Simulation summary

According to DFT-PBEsol, a neutral Nb-on-Li antisite (site 2 of 2) in Li2TaNbO6 [R3] (40-atom cell) has an average displacement of first-nearest-neighbor atoms away from the defect site of -0.010 Å and a max. displacement of host atoms of 0.121 Å.
According to DFT-PBEsol, the neutral V<sub>Ta</sub> defect in ZrTa<sub>4</sub>C<sub>5</sub> [I4/m] (30-atom supercell) has an average displacement of first-nearest-neighbor atoms away from the defect site of 0.068 Å and a max. displacement of host atoms of 0.114 Å.